First-principles data

With r2SCAN, we obtain for alpha-Pt₃Nb (calculated at 600 K) (remark: metallic, and in good metals electrons carry most of the heat; the lattice part leaves out scattering by electrons, so may be too high) a lattice thermal conductivity (κl) along [100] of 2.4 W/mK, a κph ∥ b of 2.6 W/mK and a lattice thermal conductivity along [001] of 2.0 W/mK.
When Ge (diamond, Fd-3m) is measured, the highest zone-centre phonon is 300.7 cm⁻¹ (single crystal, 298 K, Raman scattering). With r2SCAN, we obtain for type-II clathrate germanium (remark: without LO-TO splitting) a top zone-centre optical mode of 287 cm⁻¹.
Calculations on MgCdGe2As4 (space group I-4) with r2SCAN yield a no of 3.386 and a refractive index for light polarized along the c axis of 3.477.
With HSE06 with spin–orbit coupling, we obtain for half-Heusler RhHfSb a σ/τ (undoped, 900 K) of 0.0025 ×10¹⁸ per Ω m s.